| compound | space group | case | functional | unit-cell edge length a [Å] | lattice constant b [Å] | c [Å] | average nearest-neighbor distance at the 6-coordinate dopant site [Å] | ΔV/V (per-atom volumes) [%] |
|---|---|---|---|---|---|---|---|---|
| Ge4SSeTe2 | Pm | As-for-Se substitution, 1 in every 4 substituted | PBEsol | 4.131 | 3.992 | 11.44 | 2.732 | -1.251 |